DFT results

Within r2SCAN with HSE06's shift, amorphous silicon boron oxynitride (Si₀.₉₅B₀.₀₅O₀.₆₀₈N₀.₉₁₂) (remark: a learned potential made the glass) is found to have a theoretical Tauc band gap of 5.32 eV and a n (λ = 633 nm) of 1.834.
Within r2SCAN with HSE06's shift, a-Hf₀.₆Y₀.₃₄Nb₀.₀₆O₁.₈₆ (remark: a learned potential made the glass) is found to have a theoretical Tauc band gap of 4.76 eV and a n (λ = 633 nm) of 2.073.
Within r2SCAN with HSE06's shift, amorphous Ge15Se80Te5 (remark: a learned potential made the glass; this method failed a lab check: Tauc gap, between like materials) is found to have a theoretical Tauc band gap of 1.47 eV.
Within r2SCAN with HSE06's shift, a-Nb₀.₆₉Ti₀.₃₁O₂.₃₄ (remark: a learned potential made the glass) is found to have a theoretical Tauc band gap of 4.12 eV and a n (λ = 633 nm) of 2.241.
Within r2SCAN with HSE06's shift, amorphous Si50B22P21Al7 oxide (remark: a learned potential made the glass) is found to have a theoretical Tauc band gap of 7.70 eV and a n (λ = 633 nm) of 1.490.
Within r2SCAN with HSE06's shift, a-Ta₀.₆₃Bi₀.₂₅W₀.₀₇Zr₀.₀₅O₂.₂₆ (remark: a learned potential made the glass) is found to have a theoretical Tauc band gap of 4.14 eV and a n (λ = 633 nm) of 2.169.
a-Ta₀.₅Ti₀.₃₅Pb₀.₁₅O₂.₁ was studied in r2SCAN with HSE06's shift (remark: a learned potential made the glass), where its theoretical Tauc band gap equals 4.13 eV and its n (λ = 633 nm) equals 2.225.
Within r2SCAN with HSE06's shift, a-Si₀.₃₈Mg₀.₃₇Al₀.₂₅O₁.₅ (remark: a learned potential made the glass) is found to have a theoretical Tauc band gap of 5.82 eV and a n (λ = 633 nm) of 1.592.
amorphous silicon boron oxynitride (Si₀.₇₃B₀.₂₇O₀.₃₉₉N₀.₉₇₇) was studied in r2SCAN with HSE06's shift (remark: a learned potential made the glass), where its theoretical Tauc band gap equals 4.57 eV and its n (λ = 633 nm) equals 1.858.
Within r2SCAN with HSE06's shift, amorphous Hf77La18Si5 oxide (remark: a learned potential made the glass) is found to have a theoretical Tauc band gap of 5.61 eV and a n (λ = 633 nm) of 2.070.
Within r2SCAN with HSE06's shift, a-Se₀.₈₄Sb₀.₁₁Si₀.₀₅ (remark: a learned potential made the glass; this method failed a lab check: Tauc gap, between like materials) is found to have a theoretical Tauc band gap of 1.51 eV.
a-Ti₀.₆₉Nb₀.₁₉Bi₀.₁₂O₂.₀₃ was studied in r2SCAN with HSE06's shift (remark: a learned potential made the glass), where its theoretical Tauc band gap equals 3.88 eV and its n (λ = 633 nm) equals 2.396.